DFT results

DFT-r2SCAN run on half-Heusler MnLiAs finished: density = 4.20 g/cm³, energy above competing phases = -77 meV/atom, cohesive energy = 3.22 eV/atom [measured: MnLiAs (LiMnP type, P4/nmm): density = 4.02 g/cm³ (measured density)]
DFT-r2SCAN run on baddeleyite-type lutetium oxyfluoride finished: density = 8.74 g/cm³, energy above competing phases = -21 meV/atom, cohesive energy = 6.83 eV/atom
DFT-r2SCAN run on CuSi2P3 (space group Cc), no spin finished: density = 3.30 g/cm³, cohesive energy = 4.17 eV/atom
r2SCAN+rVV10 run on ReNClF₅ (space group P2₁/m, #11) finished: density = 4.48 g/cm³, energy above competing phases = 110 meV/atom, cohesive energy = 4.05 eV/atom
r2SCAN+rVV10 run on copper silver selenide (space group C2/m, #12) finished: density = 7.26 g/cm³, energy above competing phases = 22 meV/atom, cohesive energy = 3.45 eV/atom, states at Fermi level = 0.08 per eV per atom [measured: AgCuSe (eucairite): density = 7.7 g/cm³]
DFT-r2SCAN run on Cs3GaTe3 (space group P-62m) finished: density = 4.04 g/cm³, energy above competing phases = 17 meV/atom, cohesive energy = 2.76 eV/atom
r2SCAN+rVV10 run on BaSrPb (space group Pnma) finished: density = 5.76 g/cm³, energy above competing phases = -20 meV/atom, cohesive energy = 3.18 eV/atom
r2SCAN+rVV10 run on Rh₂SbTe₂ (space group P6₃/mmc, #194) finished: density = 8.76 g/cm³, energy above competing phases = 43 meV/atom, cohesive energy = 4.35 eV/atom, states at Fermi level = 0.40 per eV per atom
r2SCAN+D4 run on dinitrogen trioxide (space group P2₁/m, #11) finished: density = 1.73 g/cm³, energy above competing phases = 179 meV/atom [measured: N2O3 (solid): density = 1.782 g/cm³ (78 K)]
DFT-r2SCAN run on YZrGe (space group P4/nmm) finished: density = 6.03 g/cm³, energy above competing phases = 9 meV/atom, cohesive energy = 5.37 eV/atom, states at Fermi level = 0.67 per eV per atom
DFT-r2SCAN run on Cr₂CuSe₃Br (space group Ima2, #46) finished: density = 5.52 g/cm³, cohesive energy = 3.58 eV/atom
r2SCAN+rVV10 run on NaSbSe₂ (space group C2/c, #15) finished: density = 4.76 g/cm³, energy above competing phases = -55 meV/atom, cohesive energy = 3.08 eV/atom [measured: NaSbSe2 (β, NaCl type, high-temperature modification, Fm-3m): density = 4.68 g/cm³ (directly measured, not X-ray density)]
DFT-r2SCAN run on Al₅Ba₂ (space group Cmcm, #63) finished: density = 3.41 g/cm³, cohesive energy = 3.39 eV/atom, states at Fermi level = 0.433 per eV per atom
DFT-PBE run on ZrNI (space group P-1) finished: density = 4.62 g/cm³, energy above competing phases = -135 meV/atom, cohesive energy = 5.69 eV/atom [measured: ZrNI (FeOCl type, Pmmn): density = 5.31 g/cm³ (X-ray density, X-ray powder diffraction)]
DFT-r2SCAN run on V₂LaB₆ (space group Immm, #71) finished: density = 5.63 g/cm³, energy above competing phases = 54 meV/atom, cohesive energy = 6.30 eV/atom, states at Fermi level = 0.43 per eV per atom
DFT-r2SCAN run on Mn₃MgPr₄O₁₂ (space group P-1, #2) finished: density = 6.69 g/cm³, energy above competing phases = 1 meV/atom, states at Fermi level = 0.06 per eV per atom
DFT-PBE run on ScGaB₂O₆ (space group R-3, #148) finished: density = 4.03 g/cm³, energy above competing phases = 0 meV/atom, cohesive energy = 6.35 eV/atom
rev-vdW-DF2 run on As₂O₂S (space group Pmn2₁, #31) finished: density = 3.81 g/cm³, energy above competing phases = 53 meV/atom
DFT-PBEsol run on Mn₂Pt₃C₆N₆ (space group R-3, #148) finished: density = 6.36 g/cm³, states at Fermi level = 0.09 per eV per atom
DFT-r2SCAN run on Sr12Ni2Sn3 (space group I4/mmm) finished: density = 4.00 g/cm³, cohesive energy = 2.70 eV/atom, states at Fermi level = 0.39 per eV per atom
r2SCAN+rVV10 run on Ca₃B₂O₄F₄ (space group C2, #5) finished: density = 3.03 g/cm³, energy above competing phases = 69 meV/atom, cohesive energy = 6.14 eV/atom
r2SCAN+rVV10 run on Li2C12ICl (space group P3) finished: density = 2.50 g/cm³, energy above competing phases = 29 meV/atom, cohesive energy = 6.56 eV/atom
DFT-r2SCAN run on antifluorite rubidium oxide (space group Fm-3m, #225) finished: density = 4.04 g/cm³, energy above competing phases = -142 meV/atom, cohesive energy = 2.50 eV/atom [measured: density = 4 g/cm³, cohesive energy = 2.569 eV per atom (cubic, 0 K)]
r2SCAN+rVV10 run on InKSe₂ (space group R-3m, #166) finished: density = 4.82 g/cm³, cohesive energy = 3.31 eV/atom